unsupported 6-cation-layer (100) slab cleaved from ferroelectric o-Hf0.5Zr0.5O2 (Pca21), polar axis along c, alternating Hf and Zr planes, 2 NH3 adsorbed per 26 Å² surface cell on each side; r2SCAN+rVV10 (remark: not checked against measurements); surface stress along the cell's 5.04 Å edge (positive if tensile) -0.15 N/m; surface stress perpendicular to the cell's 5.04 Å edge (positive if tensile) -1.47 N/m; magnitude of the shear surface stress along the cell's 5.04 Å edge 2.61 N/m